Simulation summary

rev-vdW-DF2 run on Al8BaY3 (P3m1, No. 156) finished: density of states within about 0.4 eV of the Fermi energy = 0.541 states/eV per atom
r2SCAN meta-GGA run on Si2Ta3Ti (Fmm2, No. 42) finished: λ_e-ph = 0.432, electron mean free path at room temperature = 4.290 nm
r2SCAN meta-GGA run on MgGa2Te4 (I-4) finished: K_0 = 30 GPa
r2SCAN+SOC run on Nb6TaZn (I4/mmm, No. 139) finished: volume per atom = 17.7 Å3/atom
MS1 run on Cu3V (Pm-3m, No. 221) finished: volume per atom = 12.5 Å3/atom
GGA-PBEsol run on ordered AlAs0.25Sb0.75 (R3m, No. 160) finished: elastic stiffness c13 = 31.12 GPa, elastic stiffness c33 = 111.1 GPa, elastic stiffness c44 = 27.08 GPa, Poisson's ratio ν_H in the Hill approximation = 0.272, empirical Vickers hardness estimate = 4.623 GPa, polycrystalline longitudinal elastic wave velocity v_l = 4.863 km/s
r2SCAN meta-GGA run on LaGaGe (P6/mmm) finished: volume per atom = 23.7 Å3/atom
GGA-PBEsol run on KPo2Y (P63/mmc, No. 194) finished: Θ_D (elastic) = 157.6 K
SG4 run on MgSiZr2 (P4/mmm, No. 123) finished: formation enthalpy = -0.34 eV atom⁻¹
GFN1-xTB (tight binding) run on BIn3P4 (Amm2, No. 38) finished: volume per atom = 22.7 Å3/atom
SevenNet-0 (machine-learned potential) run on ordered Hf0.5Ti0.5Al (P4/mmm, No. 123) finished: formation enthalpy = -0.42 eV atom⁻¹
PBEsol+DMFT run on Co2InTi (Fm-3m, No. 225) finished: maximum long-time d-shell magnetic moment in the paramagnetic phase = 0.472 Bohr magnetons, highest instantaneous on-site magnetic moment of the d electrons = 1.594 Bohr magnetons, effective mass enhancement = 1.949